Calculated properties

fragmentation of surface-bound Si3H8 into surface-bound SiH3SiH2 and SiH3 on the silicon-terminated (10-11) face of MoSi2 in its hexagonal form; r2SCAN+rVV10//rev-vdW-DF2 (remark: not checked against measurements; a bond is so stretched that an adsorbate may be little more than its pieces); Δ_rE for separately adsorbed species: -1.74 eV
pseudomorphic Os on Ni(110); RPBE (remark: the same calculation in r2SCAN+rVV10 missed its lab check on wetting; the program warned about an electronic state); layer-resolved formation energy per atom, ML 3, relative to unstrained bulk metal: 0.87 eV; energy per film atom to move the first monolayer from on top of the substrate to just below its top layer: -0.69 eV
O interstitial in amorphous InGaZnO4 (cooling rate 3 K/ps), at a site where it rests at charge 0 as a peroxide ion, with O bonded to Zn at 1.97 Å, Ga at 2.11 Å, In at 2.29 Å, and O bonded to Zn at 2.08 Å, Zn at 2.14 Å, Fermi level at the conduction band minimum, against ½O2; HSE (remark: a learned potential made the glass; not checked against measurements, and a related check on crystals missed; one site in one model); ΔE_f (charge -2): -0.94 eV
low quartz (SiO2), iridium atom occupying a silicon lattice site, charge -3, spin 1, about C1 symmetry, nucleus: O with 1 Si at 1.56 Å and 1 Ir at 2.00 Å, 2.0 Å from the atom with the most spin; r2SCAN on HSE06 geometries (remark: the ground state is unsure); ¹⁷O quadrupole coupling constant: -5.04 MHz; Voronoi spin population of the atom: 0.077 electrons
fluorine substituting for oxygen in amorphous In2O3, E_F = E_C, relative to ½F2 and ½O2, O site with In neighbors at 2.10, 2.18, 2.21 and 2.22 Å in the pristine host; HSE (remark: a learned potential made the glass; not checked against measurements; one site in one model); ΔE_f (charge +1): -1.35 eV
RuSi (Pm-3m), (1 1 1) facet, outer planes as cut: Ru/Si/Ru/Si at depths of 0.0/0.8/1.7/2.5 Å; r2SCAN+rVV10//rev-vdW-DF2 (remark: not checked against measurements); work function φ: 4.54 eV
tBuCOOH adsorbed on bare TiN(100), coverage 0.86 per nm², reacted: split into C5H9O2 (on Ti) and H (on Ti), 1 O-H bond opened; r2SCAN+rVV10 (remark: this method missed its lab check; other products may be lower); energy change on reactive adsorption of the gas-phase molecule (negative if exothermic): -2.58 eV
gas-phase ion-pair formation e⁻ + Si(nBu)F3 → Si(nBu)F2⁺ + F⁻ + e⁻; r2SCAN-D4//ωB97X-D3(BJ) (remark: not checked against measurements); 0 K thermochemical limit for the reaction: 10.61 eV